Si4C3Ge (Pmn21, No. 31), neutral Si vacancy (V_Si) (next to 3 C), 32-atom cell, from the pure elements; r2SCAN+SOC (remark: doubtful: it includes the strain energy of another functional's geometry); E_form: 1.0 eV
Sc4SbTe4 (C2/m, No. 12), neutral Te vacancy (V_Te) (4-fold site), 27-atom cell, from the pure elements; r2SCAN+rVV10 (remark: doubtful: it includes the strain energy of another functional's geometry); E_form: 3.9 eV
cubic perovskite KVF3, neutral F vacancy (Vac_F), 40-atom cell, from the pure elements; TM (remark: not the ground state; doubtful: it includes the strain energy of another functional's geometry); E_form: 6.1 eV
HfSnS4 (P3m1, No. 156), neutral S vacancy (V_S) (site 4 of 8), 48-atom cell, from the pure elements; vdW-DF2 (remark: doubtful: it includes the strain energy of another functional's geometry); E_form: 1.0 eV
Ca4LuB3O10 (Cm, No. 8), neutral O vacancy (V_O) (site 5 of 6), 36-atom cell, from the pure elements; HSE06; E_form: 6.5 eV
GaAl4B3P8 (Cm, No. 8), neutral P vacancy (V_P) (site 1 of 6), 32-atom cell, from the pure elements; r²SCAN; E_form: 2.5 eV
W2Mo (Cmmm, No. 65), neutral W vacancy (V_W) (next to 4 Mo and 4 W), 24-atom cell, W-rich; r2SCAN+rVV10 (remark: doubtful: it includes the strain energy of another functional's geometry); E_form: 3.9 eV
Mg3Cd2HgTe6 (P3m1, No. 156), neutral antisite Cd on the Hg sublattice (Cd_Hg), 48-atom cell, from the pure elements; r²SCAN; E_form: -0.8 eV